First-principles data

HfO2 [Pca21], Sr on Hf's site, net spin 1 μB at charge -1 and 0 μB at charge -2 by HISS + one-dimensional multiphonon theory with HSE06 coupling (remark: one charge is never the lowest (negative U); from an extrapolated curve; near or past the s-wave limit, so it only shows fast capture; such values missed their lab check badly, and real capture can be far faster) → σ_p(T = 300 K) for direct multiphonon capture of a hole at a defect of charge -2 1.7e-13 cm²
bixbyite In2O3 [Ia-3], vacancy of In next to a vacancy of O, on the In site with 6 O neighbours at a mean 2.19 Å, net spin 1 μB at charge +2 and 0 μB at charge +1 by HSE06 + one-dimensional multiphonon theory (remark: one charge is never the lowest (negative U); a lower electronic state was found; the host also self-traps holes; from an extrapolated curve; the repulsion is overstated; such values missed their lab check badly, and real capture can be far faster) → σ_p(T = 300 K) for direct multiphonon capture of a hole at a defect of charge +1 5.6e-21 cm², σ_p(T = 150 K) for direct multiphonon capture of a hole at a defect of charge +1 1.3e-22 cm², σ_p(T = 450 K) for direct multiphonon capture of a hole at a defect of charge +1 3.2e-20 cm², hole trapping coefficient at room temperature via direct multiphonon emission, trap charge state +1 prior to capture 2.9e-14 cm³/s, activation energy of the hole capture cross section near 300 K for charge state +1 0.12 eV
GaAs (gallium monoarsenide), N-on-As substitution complexed with a vacancy on the As sublattice, net spin moment: 1 μB for charge 0, 0 μB for charge -1, metastable defect configuration for charge 0 by HSE06 + one-dimensional multiphonon theory (remark: one charge is never the lowest (negative U); one vibration describes it poorly; from an extrapolated curve; near or past the s-wave limit, so it only shows fast capture; such values missed their lab check badly, and real capture can be far faster) → σ_p(T = 300 K) for direct multiphonon capture of a hole at a defect of charge -1 6.4e-14 cm², σ_p(T = 150 K) for direct multiphonon capture of a hole at a defect of charge -1 6.6e-14 cm², σ_p(T = 450 K) for direct multiphonon capture of a hole at a defect of charge -1 5.5e-14 cm², hole trapping coefficient at room temperature via direct multiphonon emission, trap charge state -1 prior to capture 9.9e-07 cm³/s, activation energy of the hole capture cross section near 300 K for charge state -1 -0.01 eV
quartz (silicon(IV) oxide) [P3221], C-on-Si substitution complexed with a H interstitial, net spin moment: 1 μB for charge 0, 0 μB for charge -1, metastable defect configuration for charge -1 by HSE06 + one-dimensional multiphonon theory (remark: it has rearranged away from the named sites; one charge is never the lowest (negative U); such values missed their lab check badly, and real capture can be far faster) → direct MPE electron capture cross section at room temperature (initial charge 0) 3.5e-14 cm², direct MPE electron capture cross section at 150 K (initial charge 0) 4.9e-14 cm², direct MPE electron capture cross section at 450 K (initial charge 0) 2.8e-14 cm², electron trapping coefficient at room temperature via direct multiphonon emission, trap charge state 0 prior to capture 5.8e-07 cm³/s, activation energy of the electron capture cross-section near 300 K, charge state 0 -0.01 eV
tetragonal SrTiO3 [I4/mcm], Co on Ti's site, net spin 4 μB at charge -1 and 3 μB at charge -2 by HISS + one-dimensional multiphonon theory with HSE06 coupling (remark: depends on the cell's size; may include a distortion of the host itself; from an extrapolated curve; other routes probably dominate; such values missed their lab check badly, and real capture can be far faster) → σ_p(T = 300 K) for direct multiphonon capture of a hole at a defect of charge -2 2e-16 cm²
diamond-cubic Ge [Fd-3m], N on Ge's site next to Sn on Ge's site, net spin 0 μB at charge +1 and 1 μB at charge 0 by r²SCAN + one-dimensional multiphonon theory with HSE06 coupling (remark: depends on the cell's size; other routes probably dominate; such values missed their lab check badly, and real capture can be far faster) → σ_p(T = 300 K) for direct multiphonon capture of a hole at a defect of charge 0 1.2e-20 cm²
HfSiO4 [I41/amd], Bi on Hf's site, net spin 1 μB at charge 0 and 0 μB at charge -1 by DD-r²SCAN + one-dimensional multiphonon theory with HSE06 coupling (remark: other routes probably dominate; such values missed their lab check badly, and real capture can be far faster) → σ_p(T = 300 K) for direct multiphonon capture of a hole at a defect of charge -1 3.6e-24 cm²
4H-carborundum [P63mc], N-on-C substitution complexed with a vacancy on the C sublattice, at the h site of C and the k site of C, spin moment 1 μB in charge state +2 and 0 μB in charge state +1 by DD-r²SCAN + one-dimensional multiphonon theory with HSE06 coupling (remark: a lower electronic state was found; the pair isn't bound at some charges; such values missed their lab check badly, and real capture can be far faster) → σ_p(T = 300 K) for direct multiphonon capture of a hole at a defect of charge +1 8.4e-20 cm²